DFT-r2SCAN predicts that the (001) surface of HfZr2 [Cmcm] (12.7 Å film) has a density of states within about 0.2 eV of the Fermi level of 1.155 states/eV per atom.
TASK predicts that the (010) surface of In4GaP4As [Imm2] (8.2 Å film) has an ionization potential of 5.3 eV.
DFT-PBEsol gives the Fe2Pd6Cu(010) surface [Fmmm] (10.9 Å film) a mean distance to the nearest neighbour of 2.561 Å, a distance between the film's outermost nuclei of 8.902 Å and a shortest distance between two atoms of 2.533 Å.
DFT-r2SCAN predicts that S substituting for O in Ca4Bi2O [I4/mmm] (1 in 5) (remark: doubtful) has a substitution energy of 2.2 eV.